Calculated properties

compound, symmetry, system, theory, remark, work function Φ [eV], experimental value
TaTiO4, Cmmm, "(010) surface, 10.2 Å film", vdW-DF-C09, -, 4.32, -
orthorhombic Nb2AsP, Imm2, "(010)-oriented surface, thickness t = 5.1 Å", revPBE, -, 4.26, -
1T-TiSe2, P-3m1, "two-dimensional structure, N = 4 layers", DFT-PBE, -, 5.35, -
Sb4S3SeTe2, -, "neutral Te vacancy (6-fold site) in a sheet, 20-atom cell", DFT-PBE, doubtful, 4.51, -
tetragonal rutile VO2, -, "(100)-oriented surface, thickness t = 11.4 Å", PBE+U, doubtful, 5.55, VO2 (P21/c): work function = 4.81 eV
rhombohedral Al3Ni2, R-3m, "(10-11)-oriented surface, thickness t = 9.5 Å", AM05, -, 4.09, -
orthorhombic CoNiCu, Imm2, "(100)-oriented surface, thickness t = 4.9 Å", DFT-PBEsol, -, 4.57, -
BiSbTe3, -, "neutral Bi vacancy defect in a sheet, supercell of 20 atoms", revPBE+D3(BJ), "doubtful: the cell, or its vacuum, may be too small for this result", 4.48, -
monoclinic PtCu2Al2, C2/m, "(001)-oriented surface, thickness t = 8.9 Å", DFT-r2SCAN, -, 3.75, -
Ni2In3, P-3m1, "(0001) surface, 5.4 Å film", DFT-PBEsol, -, 4.29, -
MgAl, Fd-3m, "(001) surface, 8.5 Å film", DFT-PBEsol, "doubtful: the k-mesh, or the interpolation on it, may be too coarse", 4.06, -
Ru3Rh, Cmcm, "(001) surface, 4.3 Å film", DFT-PBE, -, 5.02, -
orthorhombic TaNbN2, Imm2, "(100)-oriented surface, thickness t = 7.3 Å", DFT (LDA), -, 4.47, -
B20 MnGe, -, "(001)-oriented surface, thickness t = 9.5 Å", DFT (LDA), -, 4.62, -
monoclinic Nb2W5, C2/m, "(001)-oriented surface, thickness t = 5.2 Å", DFT-r2SCAN, -, 3.98, -
hexagonal ZrMoN2, P-6m2, "(11-20)-oriented surface, thickness t = 5.9 Å", DFT-PBEsol, -, 3.76, -
hexagonal Ti3Pb, P63/mmc, "(0001)-oriented surface, thickness t = 4.7 Å", DFT (LDA), -, 4.01, -
NiSi, Pmmn, "(010) surface, 9.8 Å film", DFT-PBEsol, -, 4.97, NiSi (Pnma): work function = 4.82 eV
tetragonal GeO2, I41/amd, "(001)-oriented surface, thickness t = 9.1 Å", DFT-PBEsol, -, 6.66, "GeO2 (rutile, P42/mnm): work function = 5.5 eV"
monoclinic NbW2Si6, C2/m, "(001)-oriented surface, thickness t = 18.1 Å", DFT-PBE, -, 4.25, -
AuCuSn8, C222, "(010) surface, 17.4 Å film", DFT-PBEsol, -, 4.05, -
IrCo2Ni, Pmmm, "(110) surface, 8.4 Å film", DFT-r2SCAN, not the ground state, 5.08, -
tetragonal Hf3C2N, I4/mmm, "(001)-oriented surface, thickness t = 6.9 Å", DFT-PBE, -, 3.29, -
orthorhombic W2GeSi3, Cmmm, "(010)-oriented surface, thickness t = 11.9 Å", r²SCAN+SOC, -, 4.52, -